DFT results

Crystal & Symmetry & Case & Method & Result \\
\hline
tetragonal LuO(OH) & I4/m & - & r²SCAN & weighted surface energy of the Wulff shape 0.46 J m-2; percentage of total facet area from the dominant form in the equilibrium morphology 79 %; flatness of the Wulff polyhedron 1; particle elongation (Gibbs–Wulff construction) 2.71; sphericity Ψ of the equilibrium particle shape 0.78; ΔEf (5 nm particle) -2.705 eV/atom \\
PdTe2 & Pnnm & - & r²SCAN & weighted surface energy of the Wulff shape 0.27 J m-2; percentage of total facet area from the dominant form in the equilibrium morphology 29 %; flatness of the Wulff polyhedron 1.22; particle elongation (Gibbs–Wulff construction) 1.2; sphericity Ψ of the equilibrium particle shape 0.89; ΔEf (5 nm particle) -0.221 eV/atom \\
monoclinic KV₃O₈ & P2₁/m & - & r²SCAN+rVV10 & weighted surface energy of the Wulff shape 0.45 J m-2; percentage of total facet area from the dominant form in the equilibrium morphology 31 %; flatness of the Wulff polyhedron 1.82; particle elongation (Gibbs–Wulff construction) 1.04; sphericity Ψ of the equilibrium particle shape 0.87; ΔEf (5 nm particle) -2.508 eV/atom \\
cubic Y(BF₄)₃ & Fm3̄c & - & r²SCAN & weighted surface energy of the Wulff shape 0.22 J m-2; percentage of total facet area from the dominant form in the equilibrium morphology 100 %; flatness of the Wulff polyhedron 1; particle elongation (Gibbs–Wulff construction) 1; sphericity Ψ of the equilibrium particle shape 0.81; ΔEf (5 nm particle) -3.356 eV/atom \\
orthorhombic GdScO₃ & - & - & r²SCAN & weighted surface energy of the Wulff shape 1.37 J m-2; flatness of the Wulff polyhedron 1.03; particle elongation (Gibbs–Wulff construction) 1.04; ΔEf (5 nm particle) -3.659 eV/atom \\
rhombohedral Zr₆ON₆ & R3m & - & r²SCAN & weighted surface energy of the Wulff shape 1.10 J m-2; flatness of the Wulff polyhedron 2.78; ΔEf (5 nm particle) -1.901 eV/atom \\
tetragonal Ru₂TlP₂ & I4/mmm & face: (0 0 1) & r²SCAN & weighted surface energy of the Wulff shape 0.44 J m-2; percentage of total facet area from the dominant form in the equilibrium morphology 77 %; flatness of the Wulff polyhedron 6.37; particle elongation (Gibbs–Wulff construction) 1; sphericity Ψ of the equilibrium particle shape 0.55; ΔEf (5 nm particle) -0.286 eV/atom \\
KAlTeSe & Fmmm & - & r²SCAN+rVV10 & weighted surface energy of the Wulff shape 0.35 J m-2; percentage of total facet area from the dominant form in the equilibrium morphology 20 %; flatness of the Wulff polyhedron 1.28; particle elongation (Gibbs–Wulff construction) 1.44; sphericity Ψ of the equilibrium particle shape 0.91; ΔEf (5 nm particle) -1.040 eV/atom \\
monoclinic SbTe₂ & C2/m & - & r²SCAN+D4 & weighted surface energy of the Wulff shape 0.26 J m-2; percentage of total facet area from the dominant form in the equilibrium morphology 23 %; flatness of the Wulff polyhedron 1.23; particle elongation (Gibbs–Wulff construction) 1.06; sphericity Ψ of the equilibrium particle shape 0.93; ΔEf (5 nm particle) 0.017 eV/atom \\
Ni12Cu4Zn6PbBi2 & P4/mmm & - & r²SCAN & weighted surface energy of the Wulff shape 0.61 J m-2; percentage of total facet area from the dominant form in the equilibrium morphology 73 %; particle elongation (Gibbs–Wulff construction) 1 \\
Na2BaCu4O8 & Immm & - & r²SCAN & weighted surface energy of the Wulff shape 0.44 J m-2; percentage of total facet area from the dominant form in the equilibrium morphology 68 %; flatness of the Wulff polyhedron 1.78; particle elongation (Gibbs–Wulff construction) 1.85; sphericity Ψ of the equilibrium particle shape 0.77; ΔEf (5 nm particle) -1.203 eV/atom \\
rhombohedral La₆MoO₁₂ & R3̄ & - & r²SCAN & weighted surface energy of the Wulff shape 0.66 J m-2; percentage of total facet area from the dominant form in the equilibrium morphology 73 %; flatness of the Wulff polyhedron 1; particle elongation (Gibbs–Wulff construction) 1.05; sphericity Ψ of the equilibrium particle shape 0.86; ΔEf (5 nm particle) -3.344 eV/atom \\
KSc17Se25 & Cm & - & r²SCAN & weighted surface energy of the Wulff shape 0.20 J m-2; percentage of total facet area from the dominant form in the equilibrium morphology 74 %; flatness of the Wulff polyhedron 5.8; particle elongation (Gibbs–Wulff construction) 1.02; sphericity Ψ of the equilibrium particle shape 0.56; ΔEf (5 nm particle) -1.850 eV/atom \\
orthorhombic BaSi₂O₅ & Pnma & - & r²SCAN & weighted surface energy of the Wulff shape 0.90 J m-2; percentage of total facet area from the dominant form in the equilibrium morphology 51 %; flatness of the Wulff polyhedron 1.99; particle elongation (Gibbs–Wulff construction) 1.13; sphericity Ψ of the equilibrium particle shape 0.82; ΔEf (5 nm particle) -3.051 eV/atom \\
hexagonal KSc₂₄Te₂₇ & P6̄2m & - & r²SCAN+rVV10 & weighted surface energy of the Wulff shape 0.40 J m-2; percentage of total facet area from the dominant form in the equilibrium morphology 64 %; flatness of the Wulff polyhedron 3.27; particle elongation (Gibbs–Wulff construction) 1; sphericity Ψ of the equilibrium particle shape 0.71; ΔEf (5 nm particle) -1.266 eV/atom \\
trigonal In₂Zr₉N₈ & P3̄m1 & - & r²SCAN & weighted surface energy of the Wulff shape 0.98 J m-2; percentage of total facet area from the dominant form in the equilibrium morphology 62 %; flatness of the Wulff polyhedron 3.25; particle elongation (Gibbs–Wulff construction) 1; sphericity Ψ of the equilibrium particle shape 0.72; ΔEf (5 nm particle) -1.524 eV/atom \\